Calculated properties

Within r2SCAN, Bi2Na3S6Tb (C2/m) (remark: 4f levels left out) is found to have a theoretical Eg (direct) of 2.64 eV.
HgP2 (P21/c) was studied in HSE06, where its theoretical Eg (direct) equals 0.84 eV, its theoretical SOC-corrected band gap equals 0.71 eV and its theoretical minimum vertical band gap in the presence of SOC equals 0.85 eV.